Simulation summary

1. the gas-phase dissociative electron attachment e⁻ + GeCl2I → GeCl2⁻ + I: r²SCAN-D4//ωB97X-D3(BJ) (remark: not checked against measurements) thermodynamic energy threshold E_thr at 0 K -0.53 eV
2. wurtzite-type Al0.67Sc0.33N in bulk form, ordered alloy with zigzag chains of the rarer cation, stress-free: r²SCAN+rVV10 (remark: not checked against measurements) edge a of its 12-atom cell 5.636 Å, edge b of its 12-atom cell 5.657 Å, edge c of its 12-atom cell 4.960 Å
3. shorted MIM capacitor with a wurtzite Al0.67Sc0.33N(0001) dielectric and Pt(111) electrodes, 8 cation planes thick, ordered alloy with zigzag chains of the rarer cation, fcc Pt strained to fit the film, abrupt single-domain model, with 2/3 N added for each outermost cation at its top interface, polarized away from the top interface: TASK on r²SCAN+rVV10 geometries (remark: not checked against measurements; an electrode reconstructed) Ez in the film (+z along the out-of-plane polarization) -1.2 MV/cm
4. gas-phase reaction Si(CH3)3(N(CH3)2) + cyclo[NHSiH2NHSiH2] → Si(CH3)3(NHSiH2NHSiH2N(CH3)2), second reactant: a molecular model of a silazane ring of two Si; surface modeled: silicon nitride: ωB97M-V//ωB97X-D3(BJ) (remark: not checked against measurements; a structure keeps a stray imaginary mode) reaction enthalpy ΔHr (298 K) -115.9 kJ/mol, Gibbs free energy of reaction at 100 °C and 1 bar -52.3 kJ/mol, Gibbs free energy of reaction at 200 °C and 1 bar -34.3 kJ/mol, Gibbs free energy of reaction at 300 °C and 1 bar -16.3 kJ/mol, Gibbs free energy of reaction at 400 °C and 1 bar 1.7 kJ/mol
5. tungstenite (WS2) in P63/mmc, #194, Cl substitutional on S next to a missing S atom, 2H polytype, experimental lattice constants, charge state +1: r2SCAN meta-GGA avg. Bader charge (2 W sites, 1.7 Å from defect center) 1.15 e, Bader charge of one W atom 1.8 Å from the defect center 1.16 e, avg. Bader charge (12 S sites, 3.5 Å from defect center) -0.66 e
6. model 2 of the SiO2/Si(110) interface, O atom (bonded to 2 Si at 1.64 Å with an angle of 128°; 3.6 Å from the defect's centre; 3.1 Å into the amorphous SiO2 from the interface) at a Si dangling bond (backed by three O) (charge 0; spin moment 1 μB; 3.5 Å into the amorphous SiO2 from the interface) in a stack: r²SCAN ΔSCF on HSE06 geometries (remark: atoms' shifts narrowly missed their lab check; one small model of the interface; the mean of any spin-split line) O 1s chemical shift from the average binding energy in the bulk-like region of the amorphous SiO2 in the absence of the defect -0.13 eV
7. a-Al2O3 with a surface OH coverage of 7.2 per nm², inhibitor layer of acetic acid (bound by AcOH + OH* → C2H3O2* + H2O), simulation cell cross-section 1.11 nm²: HSE06-D3(BJ)//r²SCAN+rVV10 (remark: r2SCAN+rVV10 missed its lab check on layers' densities and losses; one patch of a glass that a learned potential made; the full layer is unfavourable at 200 °C and 100 Pa; the slab has a lower form) areal density at saturation (limit: no sites left, or further molecules bound more than 1.1 eV less strongly than the first) 5.4 molecules per nm²
8. an α-In2Se3-type monolayer of Ga2Se3, at +1% biaxial strain, in a form that is polar, but stacked as AbBaC, on the polar form's lattice: DFT-LDA (remark: not checked against measurements) energy difference ΔE with respect to the polar phase 10.51 meV per 5-atom cell
9. bare Mo(110), reaction Et* + H* → C2H6 (ligand's removal by adsorbed hydrogen; following C2H6 → Et* + H*), 1.12 nm² cell: r²SCAN+rVV10 Bader charge on the reacting H atom in the transition state -0.22 e
10. indium gallium oxide (amorphous, 2 In per 1 Ga), In atom (with a share of the trapped electrons; neighbours O at 2.11, 2.17, 2.33, 2.37 and 2.44 Å; nearest metal Ga at 2.60 Å; 2.51 Å from the defect) at interstitial H (charge -1; as a hydroxyl; nearest metals In at 2.4 Å, In at 2.5 Å, In at 2.6 Å, Ga at 2.8 Å and In at 3.1 Å): LAK ΔSCF on r²SCAN geometries (remark: not checked against measurements; a learned potential made the glass; the structure isn't a minimum in HSE06; it may ionize in a larger cell; metals trap two of the electrons, and in HSE06 such forms are almost never as stable as charge +1; without the cell's charged background, about 0.2 eV higher per unit of positive charge) In 3d core-level binding energy shift relative to the In average in the defect-free film -0.78 eV
11. the first transition state in the aqueous oxidation of the Si-Si bond of Si(BH3⁻)(SiH3)(OH)-SiH3 (a cluster model of silicon with boron) by HO2⁻, 3 further explicit waters, etchant at 1 mol/L, multistep oxidation; at this point: Si-O forms: B3LYP-D4/C-PCM (remark: continuum solvation is poor at so high a charge) r(Si–Si_leaving) 2.360 Å, imaginary-mode frequency νi (magnitude) 61 cm-1
12. free pair of neutral oxygen and tantalum atoms, lowest-energy spin-unrestricted solution found: scalar-relativistic r²SCAN (remark: spin-contaminated, so the true ground state's may differ) Nα − Nβ at R = 0.8 Å 1, Nα − Nβ at R = 1.1 Å 1, Nα − Nβ at R = 1.2 Å 1, Nα − Nβ at R = 1.3 Å 1, Nα − Nβ at R = 1.4 Å 1, Nα − Nβ at R = 1.5 Å 1
13. amorphous SiO2 with 4.1 OH per nm², reaction Mo(CO)6 → Mo(CO)5* + CO at a full inhibitor layer of butyltrihydroxysilane (bound by Si(nBu)(OH)3 + H* → SiC4H11O2* + H2O; 2.8 per nm²), less one molecule per cell,, 1.45 nm² cell, gas at 10 Pa: transition-state theory on ωB97M-V//r²SCAN+rVV10 (remark: not checked against measurements; an unconfirmed saddle; one patch of a glass that a learned potential made; the slab has a lower form; with estimated vibrations) log10(k/s⁻¹) from the adsorbed state at 250 °C -0.7
14. monoclinic HfO2 in P21/c, #14, Ta substitutional on Hf, defects of charge +1, no scattering by free electrons or holes, mean over crystal directions: HSE06 (partly with r²SCAN force constants) + T-matrix and Boltzmann transport (remark: the same calculation in r2SCAN missed its lab check on dopants that give free carriers; the defect's scattering is probably a little low; the change in the bonds probably reaches beyond the atoms calculated; the host's anharmonic force constants fit less well than usual) phononic thermal conductivity at 300 K with 1 × 10¹⁷ defects per cubic centimeter 13.1 W m⁻¹ K⁻¹, κph (T = 300 K, n_def = 1 × 10¹⁸ cm⁻³) 13.1 W m⁻¹ K⁻¹, κ_lat(300 K) at a defect concentration of 1×10¹⁹ cm⁻³ 13.0 W m⁻¹ K⁻¹, lattice thermal conductivity at 300 K for a defect concentration of 1 × 10²⁰ cm⁻³ 12.8 W m⁻¹ K⁻¹, κL at 300 K with 1 × 10²¹ defects/cm³ 11.1 W m⁻¹ K⁻¹
15. gaseous Nb(NtBu), name: (tert-butylimido)niobium: ωB97M-V//ωB97X-D3(BJ) E(cation//cation) − E(cation//neutral) -0.04 eV, energy of the relaxed anion relative to the anion at the neutral geometry -0.02 eV
16. hydrogen transfer to the surface (H2O* → OH* + H*) on Si-terminated CoSi2(111) with an initial Si adatom density of 16.1 nm⁻², cell cross-section 1.12 nm^2: harmonic transition-state theory on r²SCAN+rVV10//rev-vdW-DF2 (remark: the same calculation in rev-vdW-DF2 missed its lab check on clean surfaces' barriers) log₁₀ of the forward rate constant kf (s⁻¹) at 200 °C 10.4, log₁₀ of the forward rate constant kf (s⁻¹) at 300 °C 10.4, log₁₀ of the forward rate constant kf (s⁻¹) at 400 °C 10.4, base-10 logarithm of the per-site reverse rate constant in s⁻¹ at 300 °C and unit coverages -2.1, log10 of the reactive sticking probability at 300 °C -2.0
17. oxidative attack of H2O2 on the Si–Si bond of SiH2(OH)–Si(SiH3)3 (a cluster representing silicon) in water, 3 extra explicit H2O, [etchant] = 1 M, multistep oxidation pathway: LC-ωPBE-D3(BJ)/SMD//B3LYP-D4 (remark: this method missed its lab check) Δ‡G at 25 °C (greatest increase from the reactants or any preceding local minimum) 107.6 kJ/mol, log10 of the pseudo-first-order Eyring rate constant per bond in s⁻¹ at 25 °C and 1 mol/L etchant -6.0
18. a-InGaZnO (In:Ga:Zn = 2:1:1), O atom (of a hydroxyl; neighbours In at 2.18 Å (which has 5 O), In at 2.28 Å (6 O), In at 2.38 Å (5 O); H at 0.977 Å; 0.98 Å from the defect) at interstitial H (charge +1; as a hydroxyl; nearest metals In at 2.6 Å, Ga at 2.6 Å, In at 2.7 Å, Ga at 2.8 Å and In at 2.8 Å): LAK with a full core hole on r²SCAN geometries (remark: such values missed their lab check; a learned potential made the glass) oxygen K-edge absorption threshold shift ΔE relative to the same atom in the absence of the defect 2.46 eV, centre-of-gravity shift of the O K-edge absorption spectrum with respect to the same atom in the defect-free cell 1.03 eV
19. zinc atom replacing molybdenum in a free-standing 2H-MoTe2 monolayer: r²SCAN+rVV10 with spin–orbit coupling (remark: such values missed their lab check) (-/2-) level relative to the valence band maximum 1.24 eV, (-/2-) level's depth below the conduction band minimum -0.21 eV, ε(-1/-2) vs. vacuum -3.70 eV
20. MnP-type NiSi in Pnma, #62: r²SCAN+rVV10//rev-vdW-DF2 in VASP ΔHf -0.48 eV per atom; vs experimental value: formation enthalpy -20.6 kcal/mol (298 K)
21. GaInZnO4 in R3m, #160, Au substitutional on Ga: DD-RSH-CAM (remark: this charge state isn't settled) d_min(Au–O), q = +2 1.95 Å, displacement of Au from the lattice site in charge state +2 0.57 Å, d_min(Au–O), q = 0 1.96 Å, displacement of Au from the lattice site in charge state 0 0.05 Å, d_min(Au–O), q = -1 2.07 Å, displacement of Au from the lattice site in charge state -1 0.09 Å
22. gaseous GaMe2(CH2tBu), name: dimethyl(neopentyl)gallium: ωB97M-V//ωB97X-D3(BJ) (remark: the ion is at best metastable) RMS radius of the excess-electron orbital in the relaxed anion 2.4 Å
23. hexagonal NiMg2 in P6222, #180, structure optimized with r2SCAN: HSE06 hybrid DFT G/A (ballistic) across (0001) 0.622 ×10¹⁵ S/m², G/A (ballistic) across (10-10) 0.498 ×10¹⁵ S/m², G/A (ballistic) across (11-20) 0.498 ×10¹⁵ S/m², G/A (ballistic) across (10-11) 0.513 ×10¹⁵ S/m²
24. gas-phase dissociation Si(OMe)3(OAc) → Si(OMe)2(OAc) + OCH3: PBE0-D3(BJ)//ωB97X-D3(BJ) (remark: not checked against measurements) BDE(0 K) 4.71 eV
25. InPd2Lu2 in P4/mbm, #127, structure optimized with r2SCAN: HSE06 hybrid DFT G/A (ballistic) across (001) 0.374 ×10¹⁵ S/m², G/A (ballistic) across (100) 0.256 ×10¹⁵ S/m², G/A (ballistic) across (110) 0.235 ×10¹⁵ S/m², G/A (ballistic) across (101) 0.385 ×10¹⁵ S/m², G/A (ballistic) across (111) 0.373 ×10¹⁵ S/m²
26. amorphous In-Ga-Zn oxide (In:Ga:Zn = 1:1:2), O atom (bonded to 1 In, 1 Ga and 1 Zn; 3.56 Å from the defect) at an O vacancy holding one H (charge -1; as H on metal; the missing O was bonded to 2 Ga and 1 Zn; nearest metals In at 1.8 Å, Zn at 2.1 Å, Ga at 2.7 Å, In at 3.0 Å and Ga at 3.1 Å): LAK on r²SCAN geometries (remark: such values missed their lab check; a learned potential made the glass; it may ionize in a larger cell; metals trap two of the electrons, and in HSE06 such forms are almost never as stable as charge +1) electric quadrupole coupling constant C_Q of the O-17 nucleus 4.54 MHz
27. B2 AgLi: RPBE lattice parameter a 3.2397 Å; vs experimental value: a = 3.17 Å (β, cP2)
28. fluorinated (010)-oriented beta-phase Ga2O3, fluorine areal density 11.6×10¹⁴ cm⁻², reaction Ga* + PMe3(g) → Ga(PMe3)* at a top Ga atom (originally bonded to 3 F and 2 O), 1.37 nm^2 surface supercell: r²SCAN+rVV10 (remark: not checked against measurements; the surface is metastable, as it has a lower form) reaction energy ΔE for taking up the ligand -2.51 eV
29. a-InGaZnO (In:Ga:Zn = 1:3:6), O atom (bonded to 1 In, 1 Ga and 1 Zn; 3.63 Å from the defect) at an O vacancy (charge +2; the missing O was bonded to 1 In, 1 Ga and 1 Zn; nearest metals Ga at 2.3 Å, Zn at 2.4 Å, In at 2.5 Å, Ga at 2.7 Å and Zn at 3.2 Å): LAK on r²SCAN geometries (remark: such values missed their lab check; a learned potential made the glass) electric quadrupole coupling constant C_Q of the O-17 nucleus 5.37 MHz
30. freestanding (001)-oriented rutile GeO2 (P42/mnm) film 6 cation layers thick, bare surfaces: r²SCAN+rVV10 (remark: not checked against measurements) mean cation–O bond length for 2-coordinate O at the surface 1.87 Å, Bader partial charge averaged over surface oxygen atoms bridging 2 cations -1.18 e
31. interstitial C at the coincidence interface of B20 CoSi(001) with Ti(0001), area per solute 1.15 nm², surface cell ratio 6:15, relative rotation 0°, residual Ti strain 3.4% / -0.5%: r2SCAN meta-GGA (remark: not checked against measurements; an idealized interface, with no sites tried inside the Ti; the partner has distorted; the host has moments that may be an artifact; the interface was relaxed in a higher electronic state; a lower, rearranged form isn't counted; the conductor would break within itself first) free-surface segregation energy from an interstitial site in bulk CoSi (negative if bound) (solute on the Ti fracture surface) -5.50 eV
32. tetragonal (P42/nmc) ZrO2 with Yb on 12.5% of the cation sites and compensating vacancies on 3.12% of the O sites, stress-free, one quasi-random Zr28Yb4O62 cell: GGA-PBEsol (remark: the same calculation in r2SCAN+rVV10 missed its lab check) energy difference from the polar Pca2_1 phase, E − E(Pca2_1) -35.6 meV per formula unit